{"formula": "Zr4AlC2Sb", "sg": "P-6m2", "xc": "SOGGA", "N(E) within ~0.2 eV of E_F [states/eV per atom]": 0.377}
{"formula": "Cu4Zn3Al2(10-10) surface", "sg": "P-3m1", "case": "14.3 Å thick layer", "xc": "r²SCAN+rVV10", "remark": "doubtful: the cells may differ in a second way, such as a distortion that only some of them made, so their differences needn't come from the stated change", "N(E) within ~0.2 eV of E_F [states/eV per atom]": 0.291}
{"formula": "Ti5Se4", "sg": "I4/m", "xc": "DFT-PBEsol", "N(E) within ~0.2 eV of E_F [states/eV per atom]": 0.721}
{"formula": "MnPdNiGa(100) surface", "sg": "I-4m2", "case": "3.8 Å thick layer", "xc": "MGGAC", "N(E) within ~0.2 eV of E_F [states/eV per atom]": 0.507, "maximum site-projected spin moment [μ_B]": 4.325}
{"formula": "TiPt7(100) surface", "sg": "I4/mmm", "case": "3.9 Å thick layer", "xc": "DFT-HSE06", "remark": "doubtful", "N(E) within ~0.2 eV of E_F [states/eV per atom]": 0.574}
{"formula": "HfV2Ga4", "sg": "I4/mmm", "case": "(101) surface, 8.0 Å film", "xc": "vdW-DF3-opt1", "N(E) within ~0.2 eV of E_F [states/eV per atom]": 0.839}
{"formula": "VPd2", "case": "thin (100)-oriented layer, ca. 12 Å thick, outermost palladium exchanged for platinum", "xc": "vdW-DF2", "N(E) within ~0.2 eV of E_F [states/eV per atom]": 0.985}
{"formula": "MgScZr2", "case": "thin (110)-oriented layer, ca. 9 Å thick, outermost magnesium exchanged for zinc", "xc": "DFT-PBEsol", "N(E) within ~0.2 eV of E_F [states/eV per atom]": 1.368}
{"formula": "SrZnGa2Sn", "sg": "Imm2", "xc": "PBEsol+D3(BJ)", "N(E) within ~0.2 eV of E_F [states/eV per atom]": 0.209}
{"formula": "U2TlSe6", "sg": "Immm", "xc": "DFT (LDA)", "N(E) within ~0.2 eV of E_F [states/eV per atom]": 1.640, "spin polarisation near the Fermi level [%]": 92.15, "maximum site-projected spin moment [μ_B]": 1.667}
{"formula": "Sr2NiH5(100) surface", "sg": "I4mm", "case": "5.2 Å thick layer", "xc": "DFT-r2SCAN", "N(E) within ~0.2 eV of E_F [states/eV per atom]": 0.350}
{"formula": "MoAl2(001) surface", "sg": "Cmcm", "case": "9.2 Å thick layer", "xc": "HISS", "N(E) within ~0.2 eV of E_F [states/eV per atom]": 0.406}
{"formula": "LaAuGe", "case": "thin (11-20)-oriented layer, roughly 9 angstroms thick, using the ordered phase's crystallographic axes", "xc": "DFT-PBEsol", "N(E) within ~0.2 eV of E_F [states/eV per atom]": 0.676}
{"formula": "RhCo2NiAl4(10-10) surface", "sg": "R-3m", "case": "5.9 Å thick layer", "xc": "DFT (LDA)", "N(E) within ~0.2 eV of E_F [states/eV per atom]": 0.433, "maximum site-projected spin moment [μ_B]": 0.008}
{"formula": "FeCo2Pt(100) surface", "sg": "I-4m2", "case": "7.2 Å thick layer", "xc": "HISS", "N(E) within ~0.2 eV of E_F [states/eV per atom]": 0.209, "spin polarisation near the Fermi level [%]": -9.90, "maximum site-projected spin moment [μ_B]": 3.499}
{"formula": "In2AlSb3(100) surface", "sg": "Cmc2_1", "case": "8.9 Å thick layer", "xc": "DFT-PBEsol", "N(E) within ~0.2 eV of E_F [states/eV per atom]": 0.421}
{"formula": "TaNbCrRu(110) surface", "sg": "P4mm", "case": "6.6 Å thick layer", "xc": "DFT-r2SCAN", "N(E) within ~0.2 eV of E_F [states/eV per atom]": 0.617, "spin polarisation near the Fermi level [%]": -19.27, "maximum site-projected spin moment [μ_B]": 2.865}
{"formula": "La2Rh2Zn(001) surface", "sg": "C2/c", "case": "11.5 Å thick layer", "xc": "r²SCAN+D3(BJ)", "N(E) within ~0.2 eV of E_F [states/eV per atom]": 0.593}
{"formula": "Sr2Au", "sg": "Pnnm", "xc": "r²SCAN+SOC", "N(E) within ~0.2 eV of E_F [states/eV per atom]": 0.599}
{"formula": "NiPS", "sg": "Pca21", "case": "(010) surface, 11.0 Å film", "xc": "DFT-PBEsol", "N(E) within ~0.2 eV of E_F [states/eV per atom]": 0.502}
{"formula": "CaP3", "case": "(110) film, about 11 Å thick, with As for the outermost P", "xc": "DFT-PBEsol", "N(E) within ~0.2 eV of E_F [states/eV per atom]": 0.425}
{"formula": "Fe5WSi4", "case": "thin (110)-oriented layer, thickness t ≈ 8 Å (ordered-cell indices), Os substitution at the outermost Fe sites", "xc": "BEEF-vdW", "N(E) within ~0.2 eV of E_F [states/eV per atom]": 0.596}
{"formula": "Se", "case": "thin (001)-oriented layer, film thickness ~11 Å", "xc": "rev-vdW-DF2", "N(E) within ~0.2 eV of E_F [states/eV per atom]": 0.359}
{"formula": "Ba2IrO6", "sg": "Fm-3m", "xc": "DFT-PBEsol", "N(E) within ~0.2 eV of E_F [states/eV per atom]": 0.567}
{"formula": "SrPtAgGa2(100) surface", "sg": "P4/nmm", "case": "4.4 Å thick layer", "xc": "r²SCAN+SOC", "N(E) within ~0.2 eV of E_F [states/eV per atom]": 0.493}
{"formula": "Ta2Ru3(110) surface", "sg": "I4/mmm", "case": "6.7 Å thick layer", "xc": "rMS-RPBEl", "N(E) within ~0.2 eV of E_F [states/eV per atom]": 1.150}
{"formula": "LaRh2P2(100) surface", "sg": "P4/nmm", "case": "12.5 Å thick layer", "xc": "DFT-PBEsol", "N(E) within ~0.2 eV of E_F [states/eV per atom]": 0.418}
{"formula": "TaSe2", "sg": "Cmce", "case": "two-dimensional crystal, 1-layer-thick film", "xc": "HSE06+D3(BJ)", "N(E) within ~0.2 eV of E_F [states/eV per atom]": 0.686}
{"formula": "Nb3MoRu2", "sg": "P4/mmm", "xc": "DFT-PBEsol", "remark": "doubtful", "N(E) within ~0.2 eV of E_F [states/eV per atom]": 0.778}
{"formula": "MnAl", "sg": "P4/mmm", "case": "(101) surface, 12.8 Å film", "xc": "rVV10", "N(E) within ~0.2 eV of E_F [states/eV per atom]": 0.695, "spin polarisation near the Fermi level [%]": -34.39, "maximum site-projected spin moment [μ_B]": 2.627}
{"formula": "NbW2", "sg": "P-3m1", "xc": "DFT (LDA)", "N(E) within ~0.2 eV of E_F [states/eV per atom]": 0.442}
{"formula": "SrPd4In6(100) surface", "sg": "I-42m", "case": "10.5 Å thick layer", "xc": "mBEEF", "N(E) within ~0.2 eV of E_F [states/eV per atom]": 0.556}